DFT results

r2SCAN ΔSCF predicts that an O atom (neighbours Ga at 1.84 Å (which has 4 O), Ga at 1.85 Å (5 O), Ga at 2.02 Å (4 O); 2.54 Å from the defect) at an O vacancy holding two H (charge 0; as two H on metals; the missing O was bonded to 2 Ga and 1 Zn; nearest metals Ga at 1.7 Å, Ga at 1.9 Å, Zn at 2.0 Å, Ga at 3.0 Å and Ga at 3.2 Å) in amorphous gallium-zinc oxide (5:1 Ga:Zn) (remark: not checked against measurements; a learned potential made the glass) has an O 1s XPS binding energy shift vs. the mean over O atoms in the defect-free film of -0.25 eV.
HSE06 ΔSCF on r2SCAN geometries gives an O atom (of a hydroxyl; neighbours Zn at 2.02 Å (which has 5 O), In at 2.33 Å (5 O), In at 2.33 Å (5 O); H at 0.991 Å; 0.99 Å from the defect) at interstitial H (charge -1; as a hydroxyl; nearest metals Zn at 2.5 Å, In at 2.7 Å, In at 2.8 Å, In at 3.0 Å and Zn at 3.1 Å) in amorphous In-Ga-Zn oxide (In:Ga:Zn = 2:1:2) (remark: a learned potential made the glass; metals trap two of the electrons, and in HSE06 such forms are almost never as stable as charge +1; includes a lasting rearrangement of the glass; without the cell's charged background, about 0.2 eV higher per unit of positive charge) an O 1s XPS binding energy shift vs. the mean over O atoms in the defect-free film of 0.58 eV.
HSE06 ΔSCF predicts that an O atom (bonded to 2 Al at 1.76 to 1.86 Å and 1 Ga at 1.83 Å; 3.3 Å from the defect's centre; 0.1 Å into the amorphous Al2O3 from the interface) at an O vacancy with added NH (charge 0; 0.6 Å into the amorphous Al2O3 from the interface) in a stack of Al2O3 on InGa3Zn2O8 (both amorphous) (remark: atoms' shifts narrowly missed their lab check; one small model of the interface; includes a wider rearrangement of the stack) has an O 1s core-level shift relative to the same atom in the defect-free structure of 0.48 eV.
r2SCAN ΔSCF on HSE06 geometries predicts that an O atom (bonded to 2 Ge at 1.73 to 1.80 Å with an angle of 140°; 3.7 Å from the defect's centre; 1.8 Å into the amorphous GeO2 from the interface) at a Ge dangling bond (backed by three Ge) (charge -1; 0.6 Å into the Ge from the interface) in a stack of GeO2 on (001) germanium (remark: atoms' shifts narrowly missed their lab check; one small model of the interface) has an O 1s XPS peak shift toward higher binding energy from the average position inside the amorphous GeO2 before the defect is introduced of -1.07 eV.
r2SCAN ΔSCF predicts that an O atom (neighbours Ga at 1.95 Å (which has 4 O), Zn at 2.07 Å (3 O), Zn at 2.09 Å (5 O), In at 2.11 Å (4 O); 2.42 Å from the defect) at an O vacancy (charge 0; the missing O was bonded to 1 In, 1 Ga and 1 Zn; nearest metals Ga at 1.6 Å, Zn at 1.8 Å, In at 2.5 Å, Zn at 3.2 Å and Ga at 3.3 Å) in amorphous multicomponent oxide with In, Ga and Zn cations in a mole ratio of 1:2:1 (remark: not checked against measurements; a learned potential made the glass) has an O 1s XPS binding energy shift vs. the mean over O atoms in the defect-free film of 0.15 eV.
PBEsol ΔSCF on HSE06 geometries predicts that an O atom (bonded to 2 Si at 1.60 to 1.64 Å with an angle of 123°; 2.7 Å from the defect's centre; 2.3 Å into the amorphous SiO2 from the interface) at interstitial H (charge -1; 4.5 Å into the amorphous SiO2 from the interface) in a stack of Al2O3 on SiO2 (both amorphous) (remark: atoms' shifts narrowly missed their lab check; one small model of the interface) has an O 1s core-level shift relative to the same atom in the defect-free structure of -0.86 eV, an initial-state part of the defect-induced O 1s BE shift (same atom, with vs. without the defect) of -0.79 eV and a core-hole screening contribution to the O 1s shift with respect to the same atom in the absence of the defect of -0.07 eV.
HSE06 ΔSCF gives an O atom (bonded to 1 Ga at 1.97 Å, 2 Zn at 1.98 to 2.06 Å and 1 In at 2.14 Å; 2.6 Å from the defect's centre; 3.5 Å into the amorphous InGaZn4O7 from the interface) at an O vacancy (charge 0; 2.7 Å into the amorphous InGaZn4O7 from the interface) in a stack of amorphous HfO2 on amorphous InGaZn4O7 (remark: atoms' shifts narrowly missed their lab check; one small model of the interface) an O 1s XPS peak shift toward higher binding energy from the average position inside the amorphous InGaZn4O7 before the defect is introduced of 0.07 eV.
r2SCAN ΔSCF on HSE06 geometries predicts that an O atom (bonded to 2 Al at 1.69 to 1.82 Å and 1 Ga at 1.84 Å; 3.2 Å from the defect's centre; 0.1 Å into the amorphous Al2O3 from the interface) at an O vacancy with added F (charge +1; 0.7 Å into the amorphous Al2O3 from the interface) in a stack of Al2O3 on InGaZnO4 (both amorphous) (remark: atoms' shifts narrowly missed their lab check; one small model of the interface; includes a wider rearrangement of the stack) has an O 1s XPS peak shift toward higher binding energy from the average position inside the amorphous Al2O3 before the defect is introduced of 0.12 eV.
PBEsol ΔSCF on r2SCAN+rVV10 geometries predicts that an O atom (in C2CoNO3; bonded to N; accepting an H bond from O) of the adsorbed product of the step Co(CO)3(NO) → Co(CO)2(NO)* + CO on (101) face of alpha-cristobalite SiO2 carrying 4.9 hydroxyls per square nanometre as single silanols (adsorbate coverage of 0.61 per nm²) (remark: not checked against measurements; the product may have lower forms) has an O 1s binding energy minus that of O bonded to N in gaseous Co(CO)3(NO) of -1.25 eV.
r2SCAN ΔSCF gives an O atom (neighbours In at 2.10 Å (which has 5 O), In at 2.14 Å (5 O), In at 2.20 Å (5 O), In at 2.55 Å (7 O)) in amorphous indium-zinc oxide (5:1 In:Zn) (defect-free, melt-quenched sample 3) (remark: not checked against measurements; a learned potential made the glass) an O 1s XPS binding energy shift vs. the mean over O atoms in the defect-free film of 0.11 eV.
r2SCAN ΔSCF on HSE06 geometries predicts that an O atom (bonded to 1 Si at 1.64 Å, 1 Zr at 2.18 Å and 1 Hf at 2.35 Å; 3.9 Å from the defect's centre; 0.3 Å into the orthorhombic Hf0.5Zr0.5O2 from the interface) at an O vacancy with added 2 H (charge -2; 0.1 Å into the amorphous SiO2 from the interface) in a stack of o-Hf0.5Zr0.5O2(100) on a-SiO2 (remark: atoms' shifts narrowly missed their lab check; one small model of the interface; the alloy is an ordered stand-in) has an O 1s binding-energy shift relative to the defect-free orthorhombic Hf0.5Zr0.5O2 mean line of 0.00 eV.
PBEsol ΔSCF on r2SCAN geometries gives the Mg–Sr complex (Mg(Hf)–Sr(Hf)) in HfZrO4 [Pc] (polar orthorhombic phase, Hf and Zr in alternate (001) planes, charge 0, atom: O with 1 O at 1.51 Å, 1 Mg at 1.99 Å, 1 Zr at 2.23 Å and 1 Sr at 2.90 Å, 2.0 Å from the defect) (remark: such values missed their lab check; less sure, as charge may have moved towards the hole) an O 1s binding energy shift with respect to the corresponding site in the pristine bulk of 2.13 eV and an O 1s core-level binding energy shift relative to the average over O sites in the perfect crystal of 1.90 eV.
LAK ΔSCF on r2SCAN geometries predicts that an O atom (neighbours Ga at 1.84 Å (which has 4 O), Ga at 1.87 Å (4 O), In at 2.17 Å (5 O); 2.86 Å from the defect) at an O vacancy (charge +2; the missing O was bonded to 2 Ga and 1 Zn; nearest metals Zn at 2.2 Å, In at 2.5 Å, Ga at 2.7 Å, Ga at 3.0 Å and Zn at 3.2 Å) in amorphous multicomponent oxide with In, Ga and Zn cations in a mole ratio of 2:3:1 (remark: not checked against measurements; a learned potential made the glass; without the cell's charged background, about 0.2 eV higher per unit of positive charge) has an O 1s XPS binding energy shift vs. the mean over O atoms in the defect-free film of 1.38 eV.
HSE06 ΔSCF on r2SCAN geometries predicts that a S-for-O substitution (S(O)) in beta-Ga2O3 (charge +4, on the O site with 3 Ga at 1.84 to 1.94 Å, atom: O with 1 S at 1.58 Å and 1 Ga at 1.98 Å, 1.6 Å from the defect) (remark: such values missed their lab check; metastable, as the same atoms form a lower defect) has an O 1s binding energy shift with respect to the corresponding site in the pristine bulk of 3.66 eV and an O 1s core-level binding energy shift relative to the average over O sites in the perfect crystal of 3.43 eV.
HSE06 ΔSCF on r2SCAN geometries gives the Y–F complex (Y(Hf)–F(i)) in monoclinic HfO2 [P21/c] (charge -2, atom: O with 2 Hf at 2.00 to 2.08 Å, 1 Y at 2.25 Å, 1 F at 2.32 Å and 1 O at 2.42 Å, 2.2 Å from the defect) (remark: such values missed their lab check) an O 1s binding energy shift with respect to the corresponding site in the pristine bulk of -1.12 eV and an O 1s core-level binding energy shift relative to the average over O sites in the perfect crystal of -1.38 eV.
r2SCAN ΔSCF on HSE06 geometries gives an O atom (bonded to 2 Al at 1.83 to 1.98 Å and 2 Hf at 2.12 to 2.25 Å; at the interface) in a stack of orthorhombic HfO2(100) on amorphous Al2O3 (remark: atoms' shifts narrowly missed their lab check; one small model of the interface) a core-level O 1s binding-energy shift (relative to the mean line inside the atom's own layer) of 0.91 eV.
r2SCAN ΔSCF predicts that an O atom (bonded to 2 Hf at 2.00 to 2.07 Å and 1 Mo at 2.20 Å; 2.8 Å from the defect's centre; 2.0 Å into the monoclinic HfO2(010) from the electrode's outer plane) at Si on Mo's site (0.4 Å into the electrode from the electrode's outer plane) in a stack of Mo(110)/m-HfO2(010)/Mo(110) stack with 5.6 extra O atoms per nm² (remark: atoms' shifts narrowly missed their lab check; one small model of the interface; includes a wider rearrangement of the stack) has an O 1s core-level shift relative to the same atom in the defect-free structure of -0.30 eV.
HSE06 ΔSCF gives an O atom (bonded to 2 Al at 1.84 to 2.01 Å and 2 In at 2.06 to 2.29 Å; 4.4 Å from the defect's centre; 0.6 Å into the amorphous In3GaZn2O8 from the interface) at an O vacancy (charge +2; 1.2 Å into the amorphous Al2O3 from the interface) in a stack of Al2O3 on In3GaZn2O8 (both amorphous) (remark: atoms' shifts narrowly missed their lab check; one small model of the interface; includes a wider rearrangement of the stack) an O 1s XPS peak shift toward higher binding energy from the average position inside the amorphous In3GaZn2O8 before the defect is introduced of 0.91 eV.
HSE06 ΔSCF on r2SCAN geometries gives an O atom (neighbours Ga at 1.85 Å (which has 4 O), Zn at 2.07 Å (5 O), In at 2.09 Å (5 O); 2.43 Å from the defect) at an O vacancy (charge +2; the missing O was bonded to 1 In and 2 Ga; nearest metals Ga at 2.4 Å, In at 2.5 Å, Ga at 2.5 Å, Zn at 2.9 Å and Zn at 3.3 Å) in amorphous multicomponent oxide with In, Ga and Zn cations in a mole ratio of 1:3:2 (remark: not checked against measurements; a learned potential made the glass; without the cell's charged background, about 0.2 eV higher per unit of positive charge) an O 1s XPS binding energy shift vs. the mean over O atoms in the defect-free film of -0.05 eV.
r2SCAN ΔSCF on r2SCAN+rVV10 geometries predicts that an O atom (bonded to Ru, and to Zn of the surface) of intact adsorbed RuO4 on fluorinated hexagonal (wurtzite) ZnO(10-10) with a surface F density of 11.9 nm⁻² (adsorbate coverage of 0.75 per nm²) (remark: not checked against measurements; the surface is metastable, as it has a lower form; less sure, as electrons probably drifted into a level that the hole pulls down) has an O 1s binding energy minus that of O bonded to Ru in gaseous RuO4 of -1.12 eV and a screening contribution to the O 1s binding energy shift with respect to O bound to Ru in gaseous RuO4 of -2.17 eV.
PBEsol ΔSCF on r2SCAN geometries gives an O atom (bonded to 1 Ti at 1.87 Å and 2 Zr at 2.12 to 2.22 Å; 2.8 Å from the defect's centre; 1.9 Å into the amorphous ZrO2 from the electrode's outer plane) at F on O's site (1.9 Å into the amorphous ZrO2 from the electrode's outer plane) in a stack of TiN(001)/a-ZrO2/TiN(001) stack with 5.2 extra O atoms per nm² (remark: atoms' shifts narrowly missed their lab check; one small model of the interface) an O 1s core-level shift relative to the same atom in the defect-free structure of 0.12 eV, an initial-state part of the defect-induced O 1s BE shift (same atom, with vs. without the defect) of 0.09 eV and a core-hole screening contribution to the O 1s shift with respect to the same atom in the absence of the defect of 0.03 eV.
LAK ΔSCF on r2SCAN geometries gives an O atom (neighbours Ga at 1.86 Å (which has 4 O), Ga at 1.86 Å (4 O), In at 2.19 Å (5 O); 3.72 Å from the defect) at an O vacancy (charge 0; the missing O was bonded to 1 In and 2 Ga; nearest metals Ga at 1.6 Å, In at 1.7 Å, Ga at 1.9 Å, Ga at 3.0 Å and Ga at 3.4 Å) in amorphous indium-gallium oxide (1:2 In:Ga) (remark: not checked against measurements; a learned potential made the glass) an O 1s XPS binding energy shift vs. the mean over O atoms in the defect-free film of 0.30 eV.
HSE06 ΔSCF predicts that an O atom (bonded to 1 H at 0.98 Å and 1 Si at 1.66 Å with an angle of 115°; bonded to the added H; 0.4 Å into the amorphous InGaZnO4 from the interface) at an O vacancy with added 2 H (charge +4; 0.2 Å into the amorphous SiO2 from the interface) in a stack of atomistic model 2 of the all-amorphous SiO2-on-InGaZnO4 stack (remark: atoms' shifts narrowly missed their lab check; one small model of the interface; atoms move off their sites; the passivant doesn't stay bonded at the defect) has an O 1s core-level shift relative to the same atom in the defect-free structure of 3.27 eV.
r2SCAN ΔSCF gives an O atom (of a hydroxyl; neighbours In at 2.19 Å (which has 6 O), In at 2.20 Å (6 O), In at 2.34 Å (4 O); H at 0.974 Å; 0.97 Å from the defect) at interstitial H (charge -1; as a hydroxyl; nearest metals In at 2.5 Å, Ga at 2.6 Å, In at 2.6 Å, In at 2.7 Å and In at 3.3 Å) in amorphous indium-gallium oxide (2:1 In:Ga) (remark: a learned potential made the glass; metals trap two of the electrons, and in HSE06 such forms are almost never as stable as charge +1; without the cell's charged background, about 0.2 eV higher per unit of positive charge) an O 1s XPS binding energy shift vs. the mean over O atoms in the defect-free film of 0.99 eV.
HSE06 ΔSCF on r2SCAN geometries gives an O atom (neighbours Zn at 1.98 Å (which has 5 O), Zn at 1.99 Å (5 O), In at 2.09 Å (6 O), In at 2.40 Å (5 O); 2.6 Å from the defect) at an O vacancy holding one H (charge -1; as H on metal; the missing O was bonded to 1 In and 2 Ga; nearest metals Ga at 1.7 Å, Ga at 1.8 Å, In at 2.4 Å, Zn at 2.8 Å and Zn at 3.2 Å) in InGaZnO4 with an amorphous structure (remark: not checked against measurements; a learned potential made the glass; metals trap two of the electrons, and in HSE06 such forms are almost never as stable as charge +1; without the cell's charged background, about 0.2 eV higher per unit of positive charge) an O 1s XPS binding energy shift vs. the mean over O atoms in the defect-free film of -0.58 eV.
HSE06 ΔSCF on r2SCAN geometries predicts that an O atom (of a hydroxyl; neighbours Zn at 2.02 Å (which has 4 O), Zn at 2.04 Å (5 O), In at 2.42 Å (5 O); H at 0.981 Å; 0.98 Å from the defect) at interstitial H (charge -1; as a hydroxyl; nearest metals Zn at 2.3 Å, Zn at 2.6 Å, In at 2.7 Å, In at 2.9 Å and In at 2.9 Å) in amorphous multicomponent oxide with In, Ga and Zn cations in a mole ratio of 5:1:6 (remark: a learned potential made the glass; it may ionize in a larger cell; metals trap two of the electrons, and in HSE06 such forms are almost never as stable as charge +1; includes a lasting rearrangement of the glass; without the cell's charged background, about 0.2 eV higher per unit of positive charge) has an O 1s XPS binding energy shift vs. the mean over O atoms in the defect-free film of 1.01 eV.
r2SCAN ΔSCF gives an O atom (of a hydroxyl; neighbours Ga at 1.94 Å (which has 3 O), Zn at 2.10 Å (4 O), Zn at 2.12 Å (4 O); H at 0.981 Å; 0.98 Å from the defect) at interstitial H (charge -1; as a hydroxyl; nearest metals Zn at 2.4 Å, Zn at 2.5 Å, Ga at 2.6 Å, Zn at 2.7 Å and Ga at 3.2 Å) in amorphous gallium-zinc oxide (1:2 Ga:Zn) (remark: a learned potential made the glass; the structure isn't a minimum in HSE06; metals trap two of the electrons, and in HSE06 such forms are almost never as stable as charge +1; includes a lasting rearrangement of the glass; without the cell's charged background, about 0.2 eV higher per unit of positive charge) an O 1s XPS binding energy shift vs. the mean over O atoms in the defect-free film of 1.36 eV.
r2SCAN ΔSCF on HSE06+D3(BJ) geometries predicts that an O atom (bonded to 3 Hf at 2.11 to 2.18 Å; 2.3 Å from the defect's centre; 6.3 Å into the amorphous HfO2 from the other interface) at an O vacancy (charge +2; 6.2 Å into the amorphous HfO2 from the interface) in a stack of a-HfO2 on monolayer WS2 (remark: atoms' shifts narrowly missed their lab check; one small model of the interface; includes a wider rearrangement of the stack) has an O 1s core-level shift relative to the same atom in the defect-free structure of -0.37 eV.
PBEsol ΔSCF on r2SCAN+rVV10 geometries gives an O atom (bonded to S, and to Ti of the surface) of intact adsorbed SOCl2 on clean TiN(100) (adsorbate coverage of 0.86 per nm²) (remark: not checked against measurements; partly dissociated, with a bond stretched by over 18%; at best metastable, as a reacted form is lower) a ΔBE(O 1s) vs. O bonded to S in SOCl2(g) (adsorbate-free surface work function Φ added) of -5.02 eV.
r2SCAN ΔSCF gives Li on Be's site in wurtzite BeO [P63mc] (charge -1, atom: O with 3 Be at 1.58 Å and 1 Li at 1.81 Å, 1.8 Å from the defect) (remark: such values missed their lab check) an O 1s core-level shift relative to the perfect crystal of -1.47 eV, an O 1s initial-state CLS vs. defect-free bulk of -1.58 eV and a final-state contribution to the O 1s core-level shift relative to the perfect crystal of 0.11 eV.
r2SCAN ΔSCF gives an O atom (neighbours Ga at 1.90 Å (which has 4 O), Zn at 1.96 Å (4 O), Zn at 1.98 Å (4 O), Zn at 2.36 Å (5 O)) in amorphous gallium-zinc oxide (1:5 Ga:Zn) (defect-free, melt-quenched sample 4) (remark: not checked against measurements; a learned potential made the glass) an O 1s XPS binding energy shift vs. the mean over O atoms in the defect-free film of 0.37 eV.
r2SCAN ΔSCF gives an O atom (neighbours Ga at 1.82 Å (which has 4 O), Ga at 1.84 Å (4 O), Zn at 2.08 Å (4 O); 2.6 Å from the defect) at an O vacancy with one H 2.5 Å away (charge -1; as H on metal; the missing O was bonded to 1 Ga and 2 Zn; the metals nearest to the vacant site are Ga at 1.6 Å, Zn at 1.7 Å, Zn at 2.2 Å, Ga at 2.9 Å and Ga at 3.3 Å) in amorphous Ga-Zn oxide (Ga:Zn = 1:1) (remark: not checked against measurements; a learned potential made the glass; metals trap two of the electrons; without the cell's charged background, about 0.2 eV higher per unit of positive charge) an O 1s XPS binding energy shift vs. the mean over O atoms in the defect-free film of -0.19 eV.